DFT results

formula & space group & case & functional & remark & result \\
\hline
Rh$_{3}$Pa$_{3}$Sb$_{4}$ & I-43d & H$_{i}$ defect & DFT-HSE06 & - & transition level above valence band (+1/0) 0.50 eV; transition level below conduction band (+1/0) 0.41 eV \\
TiUSe$_{4}$ & P2/m & - & r²SCAN+rVV10 & - & theoretical whole band gap of the insulating spin 1.04 eV \\
Ti3AlN & Pm-3m & (100) surface, ending in Ti2N over TiAl & DFT-r2SCAN & - & work function 3.69 eV \\
Co(C4H6N8)(N3)2 & P-1 & (01-1) surface, ending in HN3 over CHN3, from the bulk band edges & DFT-HSE06 & - & electron affinity 2.56 eV \\
Nd2Te3 & Pnma & (101) surface, ending in Te over Te and NdTe & r²SCAN+rVV10 & - & outer atoms move out from slab middle (Te) 0.06 Å \\
C-type Sc$_{2}$O$_{3}$ & - & Si$_{Sc}$-Si$_{Sc}$ & DFT-HSE06 & - & binding energy (positive if they attract) (Si_Sc(+1) + Si_Sc(+1) + h⁺ → Si_Sc–Si_Sc(+3)) 0.65 eV; binding energy (positive if they attract) (Si_Sc(+1) + Si_Sc(+1) → Si_Sc–Si_Sc(+2)) 0.22 eV; binding energy (positive if they attract) (Si_Sc(-1) + Si_Sc(+1) → Si_Sc–Si_Sc(0)) 0.58 eV; binding energy (positive if they attract) (Si_Sc(-1) + Si_Sc(-1) → Si_Sc–Si_Sc(-2)) 0.55 eV \\
C49 HfSi$_{2}$ & Cmcm & V$_{Hf}$ (q = 0) defect, μ_Hf at the Hf-rich limit & DFT-r2SCAN & - & formation energy 3.09 eV \\
SnInCuSe$_{4}$(100) surface & I-4 & Se-terminated, with a half layer of Se and CuInSn beneath, from the bulk band edges & r²SCAN+rVV10 & - & electron affinity 5.23 eV \\
α-SnO & - & K$_{Sn}$-Na$_{Sn}$ & DFT-HSE06 & - & binding energy (positive if they attract) (K_Sn(-1) + Na_Sn(-1) → K_Sn–Na_Sn(-2)) -0.16 eV \\
CuPt-ordered In2AsP & R3m & O on P's site & DFT-HSE06 & - & transition level above valence band (+1/0) 0.83 eV; transition level below conduction band (+1/0) 0.00 eV \\
WS$_{2}$ & P-6m2 & N$_{S}$ defect, Wyckoff position 2h (1/3, 2/3, 0.08), at the chemical potential limit that most favours the defect & r²SCAN+rVV10 with HSE06 band edges & further charges may be stable & formation energy with Fermi level in mid gap 0.91 eV \\
L12 AlCu$_{3}$(110) surface & - & terminated by a half layer of Cu, with CuAl beneath & DFT-r2SCAN & - & tensile surface stress averaged over directions 2.0 N/m \\